| crystal | symmetry | functional | calculated electronic band gap [eV] | experiment |
|---|---|---|---|---|
| LiNbO3-type MgO3Ti | #161 | DFT-HSE06 | 5.11 | MgO3Ti (R-3): band gap 3.7 eV (298 K) |